DFT results

At the PBEsol at r2SCAN's lattice level, a C–S defect pair (C_Si–S_O) in α-quartz SiO2 (space group P3221, trigonal) (charge 0, C1 symmetry, local vibrational mode: the 2nd highest of 3, in a phonon gap) (remark: its lab check passed, but had no case like this; may lie within the host's longitudinal optical band) shows a harmonic wavenumber of 884 cm-1.